When the reaction Si3H8(g) → SiH(SiH3)2* + H* (dissociative adsorption) at two bonded surface atoms (bare Si and bare Si) on hydrogen-passivated silicon (110) surface outside the reaction site (1.25 nm² cell) is calculated with transition-state theory on HSE06-D3(BJ)//r2SCAN+rVV10 (remark: r2SCAN+rVV10 missed its lab check on barriers), the log rate (base 10, s⁻¹ per free site) with the gas at 1 Torr as the initial state, at 400 °C is 3.5, the log rate (base 10, s⁻¹ per free site) with the gas at 1 Torr as the initial state, at 600 °C is 2.9, the log rate (base 10, s⁻¹ per free site) with the gas at 1 Torr as the initial state, at 800 °C is 2.5, the log rate (base 10, s⁻¹ per free site) with the gas at 1 Torr as the initial state, at 1000 °C is 2.3, the log10(k/s⁻¹) from the adsorbed state at 400 °C is 10.0 and the log10(k/s⁻¹) from the adsorbed state at 600 °C is 10.6.
We ran r2SCAN meta-GGA on an O atom (bonded to 2 Ga and 2 Zn; 3.41 Å from the defect) at an O vacancy holding one H (charge +1; as H on metal; the missing O was bonded to 2 Ga and 1 Zn; nearest metals Zn at 2.2 Å, Ga at 2.2 Å, Ga at 2.4 Å, Zn at 2.8 Å and Ga at 3.2 Å) in amorphous InGaZnO4 (remark: such values missed their lab check; a learned potential made the glass) and found that its ¹⁷O NMR quadrupolar coupling parameter C_Q is 3.09 MHz and its asymmetry parameter of the nuclear quadrupole interaction is 0.30.
We ran optB88-vdW//rev-vdW-DF2 on the reaction COH* → CO* + H* on Mo(321) (remark: the same calculation in rev-vdW-DF2 missed its lab check) and found that its intrinsic activation energy of the surface step, from the adsorbed reactant is 0.50 eV.
When the reaction O-Zr(NMe2)3* → O-ZrH(NMe2)2* + MeN=CH2 (β-hydride elimination; following O-H* + Zr(NMe2)4 → O-Zr(NMe2)3* + HNMe2; the grafted Zr is bonded to one O and one OH of the surface) on α-cristobalite SiO2(101) with 4.9 single Si-OH groups per nm² (1.63 nm² cell) is calculated with transition-state theory on HSE06-D3(BJ)//r2SCAN+rVV10 (remark: not checked against measurements; the products lie above the transition state), the log10(k/s⁻¹) at 100 °C is -10.4, the log10(k/s⁻¹) at 200 °C is -5.6, the log10(k/s⁻¹) at 300 °C is -2.5 and the log10(k/s⁻¹) at 400 °C is -0.3.
We ran HSE06 hybrid DFT on the Si-O pair (Si_Ga–O_i) in β-gallium oxide (charge 0, spin 1/2, on the Ga site with 4 O at a mean 1.84 Å, about C1 symmetry) (remark: this charge is never the stable one) and found that its net unpaired spin on all gallium atoms combined is -0.02 electrons, its net unpaired spin on all oxygen atoms combined is 1.03 electrons and its net unpaired spin on all silicon atoms combined is -0.01 electrons.
When an F atom (bonded to 3 Cu of the surface) of adsorbed atomic F on bare Cu(111) (coverage 1.14 per nm²) is calculated with PBEsol ΔSCF on r2SCAN+rVV10 geometries (remark: not checked against measurements), the BE(F 1s) + Φ(adsorbate-free surface) − BE(F 1s, F bonded to H in HF gas) is -6.24 eV.
When the etch reaction AlF3(s) + 3 CH3SH(g) → Al(SCH3)3(g) + 3 HF(g) of AlF3 bulk [R-3c] is calculated with rev-vdW-DF2//r2SCAN+rVV10 (remark: only r2SCAN+rVV10 has a lab check's verdict), the overall reaction energy per removed atom is 5.04 eV.
We ran RPBE on r2SCAN geometries on slip by 1/3[11-20] on (0001) in Ti2AlC [P63/mmc] (between atomic planes 2.28 Å apart) (remark: not checked against measurements) and found that its unstable SFE with out-of-plane relaxation only is 1335 mJ/m².
When Ce-doped monoclinic ZrO2 (P21/c) with 6.25% of cation sites substituted (stress-free, one quasi-random Zr30Ce2O64 cell) is calculated with r2SCAN+rVV10, the effective coordination number (ECN) of Ce is 6.7, the average bond distance of Ce to its bonded neighbors is 2.252 Å, the effective coordination number (ECN) of Zr is 6.7, the average bond distance of Zr to its bonded neighbors is 2.145 Å, the effective coordination number (ECN) of O is 3.4 and the average bond distance of O to its bonded neighbors is 2.151 Å.
When an interstitial F atom in baddeleyite-type hafnium oxide (net spin 2 μB at charge +1 and 1 μB at charge 0, in a metastable form at charge +1) is calculated with HISS (remark: the same atoms are lower as another defect; the host itself traps this carrier about as well; this method missed its lab check), the donor level (+/0) above Ev is 0.82 eV and the donor level (+/0) below Ec is 5.75 eV.
We ran r2SCAN + harmonic transition-state theory on H interstitial migration in rhodium silicide [Pnma, orthorhombic] (no tunneling, direction unspecified) (remark: not checked against measurements) and found that its deuterium-to-hydrogen diffusivity ratio at 100 °C is 0.99, its deuterium-to-hydrogen diffusivity ratio at 400 °C is 0.76 and its deuterium-to-hydrogen diffusivity ratio at 800 °C is 0.73.
When the gas-phase dissociation Hf(GeH3)Cl3⁻ → HfCl3 + GeH3⁻ is calculated with ωB97M-V//ωB97X-D3(BJ) (remark: not checked against measurements), the D(0 K) is 2.41 eV.